DFT results

the gas-phase ion-pair formation e⁻ + CoCp(OH2) → Co(OH2)⁺ + Cp⁻ + e⁻ was studied in ωB97M-V//ωB97X-D3(BJ) (remark: not checked against measurements; an electronic state is unsure), where its E_th (thermochemical, 0 K) equals 7.64 eV. Within rev-vdW-DF2//r²SCAN+rVV10, bis(cyclopentadienyl)ruthenium adsorbed on a full inhibitor layer of (dimethylamino)trimethylsilane (bound by SiMe3(NMe2) + H* → SiC3H9* + C2H7N; 2.8 per nm²), less one molecule per cell, on amorphous SiO2 with 4.1 OH per nm² (1.45 nm² cell) (remark: not checked against measurements; one patch of a glass that a learned potential made; the slab has a lower form) is found to have an adsorption energy of the intact molecule, negative when bound of -0.64 eV. Within r2SCAN, the Ni adatom on Ni-terminated δ-Ni2Si(100) (bulk-truncated surface, most stable termination) (remark: not checked against measurements) is found to have an effective energy of formation at 300 °C with respect to the bulk stoichiometric crystal of 0.39 eV. a shorted Al₀.₆₇Sc₀.₃₃N thin-film capacitor (wurtzite structure, (0001) orientation) with ZrB₂(0001) electrodes terminated by zirconium (8 cation planes thick, ordered alloy with zigzag chains of the rarer cation, AlB2-type ZrB2 strained to fit the film, abrupt single-domain model, at the interface that the polarization points away from) was studied in r²SCAN+rVV10 (remark: not checked against measurements), where its film–electrode spacing, measured from the outermost cations to the first electrode plane equals 2.37 Å, its vertical buckling in the electrode's terminating layer at the interface equals 0.01 Å, its Bader charge summed over the near half of the electrode, per interface area equals 6.53 e/nm², its average net charge on the film's outermost nitrogen atoms from Bader analysis equals -2.22 e and its max. height of film N above the film's terminating cation layer equals 0.73 Å. Within BEEF-vdW on rev-vdW-DF2 geometries, an ordered monolayer of the amine C8H19N (R-NH2 → RNH2*, R = octyl) on bare monoclinic WO3(001) (3.69 molecules per nm², 2 per cell) (remark: this kind of calculation missed its lab check; such changes were mostly too negative) is found to have a ΔΦ (vacuum level shift, no band bending) of -1.99 eV. Sn(NH₃)₅²⁺ (aq) (roughly square pyramidal, singlet) was studied in B3LYP-D4/C-PCM with no outer waters, where its shortest bond length from Sn to ammonia equals 2.339 Å and its longest bond length from Sn to ammonia equals 2.589 Å. Within transition-state theory on r²SCAN+rVV10, the reaction Si-H + H2O → Si-OH + H2 of one molecule with one Si-H bond in Si-rich a-SiN:H with 13 at.% H (Si₅₂N₅₆H₁₆ model) (at one 1.48 Å bond picked as typical, with the attacked Si bonded to 1 H, 2 N and 1 Si, and the leaving H to 1 Si) (remark: not checked against measurements; the glass is a bond-switching model; may be several orders of magnitude too high; no tunnelling or back reaction) is found to have a log10 of the reaction rate constant k in s⁻¹ at 25 °C, starting from the molecular precursor state beside the bond of -10.6 and a log10(r/s⁻¹) for the per-bond rate r at 25 °C and an equilibrium gas pressure of 1 bar of -16.4. the gas-phase DEA channel CH₂NH₂ + e⁻ → NH₂⁻ + CH₂ (parent molecule: aminomethyl radical) was studied in CCSD(T)//ωB97X-D3(BJ) (remark: not checked against measurements), where its E_th (thermochemical, 0 K) equals 3.56 eV. An O atom (neighbours In at 2.11 Å (which has 5 O), In at 2.11 Å (5 O), In at 2.15 Å (5 O), In at 2.30 Å (5 O)) in amorphous In₂O₃ (non-defective cell, melt-quench realization 3, spectrum broadened by 1 eV, photon energies calibrated using the experimental ZnO peak) was studied in LAK with a full core hole on r²SCAN geometries (remark: not checked against measurements; a learned potential made the glass), where its O K-edge absorption cross section at the 1st of 3 peaks equals 1.31 Mb, its X-ray absorption cross-section σ at the 2nd of 3 O K-edge peaks equals 0.46 Mb and its O K-edge absorption cross section at the 3rd of 3 peaks equals 0.42 Mb. Within optB88-vdW//rev-vdW-DF2, Si-terminated HfSi(210) (unit cell with b < c < a) with an adsorbed layer of CHC (slab cell with a surface area of 1.07 nm²) (remark: not checked against measurements; at best metastable in rev-vdW-DF2; a forced packing, past saturation) is found to have an average formation energy per adsorbate at a coverage of 9.4 nm⁻², relative to gas-phase CH₄ and H₂ of 3.70 eV. monoclinic HfO₂, space group P21/c, doped with calcium (3.12% of cation sites) and containing 1.56% compensating oxygen vacancies (polar-phase (111) in-plane lattice, ε_∥ = +2%, this phase in its lowest-energy epitaxial orientation, single quasirandom Hf₃₁CaO₆₃ supercell) was studied in r²SCAN+rVV10, where its mean Bader net atomic charge on calcium equals 1.57 e, its mean Bader net atomic charge on hafnium equals 2.72 e and its mean Bader net atomic charge on oxygen equals -1.36 e. [Ru(C₃H₂O₄)(H₂O)₄]⁺(aq) (octahedral, doublet, ligand bound by 2 carboxyl O; ligand, in any protonation state: malonate) was studied in B3LYP-D4/C-PCM with no outer waters, where its min. Ru–O bond length (ligand carboxyl O) equals 1.970 Å, its largest distance from Ru to a coordinated carboxyl O atom equals 2.023 Å, its shortest ruthenium–water bond length equals 2.045 Å and its longest Ru–water bond distance equals 2.125 Å.